When a short-circuited Ag(110)/wurtzite AlN(0001)/Ag(110) capacitor (8 cation layers, fcc silver pseudomorphic to the film, single ferroelectric domain, abrupt junctions) is calculated with r2SCAN+rVV10 (remark: not checked against measurements; the electrode is strained by up to 7.0%; an electrode reconstructed), the E_⊥ in the film (normal to the film plane, negative if opposing P) is -8.1 MV/cm.
We ran r2SCAN with semicore states on an O atom (bonded to 2 In and 2 Ga at 1.82 to 2.61 Å) in am-InGaZnO4 (quenched, defect-free, sample ID 7) (remark: such values missed their lab check; a learned potential made the glass) and found that its ¹⁷O quadrupole coupling constant (C_Q) is 3.34 MHz.
We ran harmonic transition-state theory on optB88-vdW//rev-vdW-DF2 on the reaction chain-C6* → CCCCC* + C* on Al/Co-terminated CoAl(110) (chain-C6: a chain of bare carbon atoms) (remark: the same calculation in rev-vdW-DF2 missed its lab check on barriers) and found that its decadic logarithm of the forward rate coefficient in s⁻¹ at 200 °C is -3.0, its decadic logarithm of the forward rate coefficient in s⁻¹ at 300 °C is -0.3, its decadic logarithm of the forward rate coefficient in s⁻¹ at 400 °C is 1.6 and its log10 of the backward rate constant in site⁻¹ s⁻¹ at 300 °C and unit coverages is 2.3.
We ran LDA on a 0°-aligned WS2 bilayer undergoing interlayer slip from AbA-BcB to AbA-CaC stacking (out-of-plane pressure of 2 GPa, stacking labeled bottom to top, anions in uppercase) (remark: the same calculation in r2SCAN+rVV10 missed its lab check) and found that its width of a shear stacking boundary according to the Frenkel-Kontorova model is 2.94 nm.
When an isolated pair of neutral Na and Sn atoms (lowest electronic state found, spin-unrestricted) is calculated with scalar-relativistic MP2 (remark: unlike r2SCAN's), the excess of α over β electrons at an interatomic distance of 1 Å is 3.
We ran RPBE on a Ti substitutional on Al in Ru2Al3 (I4/mmm) (4e sublattice of Al) (remark: not checked against measurements) and found that its E_f − E_f,min for Ti sites, Ru-rich limit bounded by zero native defect formation energy is 0.18 eV, its E_f − E_f,min for Ti sites, Al-rich limit bounded by zero native defect formation energy is 0.18 eV and its formation energy relative to the most stable Ti site, at the midpoint of the chemical potential range is 0.18 eV.
We ran r2SCAN on an H atom (neighbours In at 1.85 Å (which has 4 O), Zn at 1.91 Å (4 O); nearest O at 2.56 and 2.57 Å) at interstitial H (charge -1; as H on metal; nearest metals In at 1.9 Å, Zn at 1.9 Å, Zn at 3.0 Å, In at 3.1 Å and In at 3.3 Å) in a-InGaZnO (In:Ga:Zn = 5:1:6) (remark: such values missed their lab check, which had only other elements; a learned potential made the glass; usually not the lowest form at this charge) and found that its nuclear quadrupole coupling constant C_Q of ²H is 0.047 MHz and its asymmetry parameter of the nuclear quadrupole interaction is 0.26.
We ran detailed balance with unit sticking on r2SCAN+rVV10//rev-vdW-DF2 on cyclo[CH(CH2CH3)CH2CH2CH2CH2]* on Si-terminated CoSi2(111) (remark: the same calculation in rev-vdW-DF2 missed its lab check on binding energies) and found that its base-10 logarithm of the desorption rate constant in s⁻¹ at 200 °C is 11.5, its base-10 logarithm of the desorption rate constant in s⁻¹ at 300 °C is 12.3 and its base-10 logarithm of the desorption rate constant in s⁻¹ at 400 °C is 12.9.
We ran rev-vdW-DF2 on α-diniobium carbide (Pnma) and found that its shortest C-C interatomic distance is 3.090 Å, its d_min(C-Nb) is 2.180 Å and its shortest Nb-Nb interatomic distance is 2.982 Å.
We ran rev-vdW-DF2 on the reaction Ru(tmm)(CO)3(g) + 1/3 Si3H8(g) → RuSi(s) + 2 C2H4(g) + 3 CO(g) + 1/3 H2(g) (tmm: trimethylenemethane) (remark: this method missed its lab check, putting depositions too far uphill) and found that its E_elec(products) − E_elec(reactants) is 1.25 eV, its Gibbs reaction energy at 200 °C, all gases at 1 bar each is -1.62 eV, its Gibbs reaction energy at 300 °C, all gases at 1 bar each is -2.19 eV and its Gibbs reaction energy at 400 °C, all gases at 1 bar each is -2.75 eV.
We ran r2SCAN+rVV10 on rescaled rev-vdW-DF2 geometries on Ru in place of one Si atom 0.4 Å below the Si-terminated NbSi2(10-12) surface (remark: the same calculation in rev-vdW-DF2 missed its lab check on pure metals) and found that its E_sub (Ru replacing Si, solid Ru and Si as references) is 1.58 eV and its E_segr from a like site at 4.1 Å depth to this site (negative if exothermic) is -0.38 eV.
When P_Se in a puckered SnSe single layer without substrate is calculated with HSE06 (remark: depends on the cell's size; a lower bound, as the guest's own compounds aren't counted; not checked against measurements), the charge-neutral formation energy, Sn-rich limit, P from black phosphorus is 1.06 eV and the charge-neutral formation energy, Se-rich limit, P from black phosphorus is 1.84 eV.
We ran r2SCAN-D4//ωB97X-D3(BJ) on the gas-phase dissociative electron attachment e⁻ + TiCpF2 → TiF2 + Cp⁻ (remark: not checked against measurements) and found that its 0 K thermochemical threshold energy is 2.42 eV.
We ran r2SCAN+rVV10 on ZB AlN containing zirconium dopants on 12.5% of cation sites and compensating cation vacancies at a site fraction of 4.17% (unstressed, disorder represented by a single Al40Zr6N48 quasirandom cell) and found that its average QTAIM atomic charge of Al is 2.49 e, its average QTAIM atomic charge of Zr is 2.31 e and its average QTAIM atomic charge of N is -2.36 e.
When the gas-phase dissociative ionization e⁻ + i-C3F7 → CF3CF + CF3⁺ + 2 e⁻ (parent molecule: heptafluoroisopropyl radical) is calculated with ωB97M-V//ωB97X-D3(BJ) (remark: not checked against measurements), the 0 K thermochemical threshold energy is 12.64 eV.
We ran r2SCAN on an In atom (bonded to 5 O; 3.85 Å from the defect) at an O vacancy (charge +2; the missing O was bonded to 4 Ga; nearest metals Ga at 2.1 Å, Ga at 2.1 Å, Ga at 2.1 Å, Ga at 2.2 Å and Ga at 3.3 Å) in amorphous ternary oxide containing indium and gallium in a mole ratio of 1 to 2 (remark: such values missed their lab check, which had only other elements; a learned potential made the glass) and found that its ¹¹⁵In quadrupolar coupling constant C_Q is -213 MHz and its asymmetry parameter of the nuclear quadrupole interaction is 0.34.